{"compound": "Sr2PdGa3", "space_group": "#25", "method": "GGA-PBEsol", "remark": "doubtful: it relaxed to a cell whose proportions differ from the given one's by over 8%", "formation enthalpy [eV/atom]": -0.56}
{"compound": "CrAu3", "space_group": "#221", "method": "AM05", "formation enthalpy [eV/atom]": 0.11}
{"compound": "CdBiP", "space_group": "#5", "method": "PET-MAD-S 1.6 (machine-learned potential)", "formation enthalpy [eV/atom]": 0.01}
{"compound": "cubic CsK2Sb", "method": "LDA", "formation enthalpy [eV/atom]": -0.49}
{"compound": "BaCaAuBi", "space_group": "#216", "method": "r²SCAN", "formation enthalpy [eV/atom]": -0.94}
{"compound": "AlGa3N2As2", "space_group": "P3m1", "method": "MACE-MPA-0 (machine-learned potential)", "formation enthalpy [eV/atom]": -0.18}
{"compound": "YNbO4", "space_group": "#36", "method": "GGA-PBEsol", "formation enthalpy [eV/atom]": -3.15}
{"compound": "Cu4Si", "space_group": "#87", "method": "OFR2", "formation enthalpy [eV/atom]": -0.05}
{"compound": "BaPtAu4", "space_group": "#65", "method": "r²SCAN", "formation enthalpy [eV/atom]": -0.55}
{"compound": "SnGe8Si3", "space_group": "#156", "method": "PET-OMAD-S (machine-learned potential)", "formation enthalpy [eV/atom]": 0.04}
{"compound": "PtGeSi", "space_group": "F-43m", "method": "TM", "formation enthalpy [eV/atom]": -0.04}
{"compound": "PtNiO4", "space_group": "#10", "method": "HSE06+D3(BJ)", "formation enthalpy [eV/atom]": -0.47}
{"compound": "Zr6GaSi", "space_group": "#200", "method": "r²SCAN", "formation enthalpy [eV/atom]": -0.35}
{"compound": "Hf6C2O", "space_group": "#162", "method": "MS-B86bl", "formation enthalpy [eV/atom]": -0.99}
{"compound": "NaSrSb", "space_group": "#216", "method": "SCAN", "formation enthalpy [eV/atom]": -0.90}
{"compound": "MgSnN2", "space_group": "R3m", "method": "GGA-PBEsol", "formation enthalpy [eV/atom]": -0.31}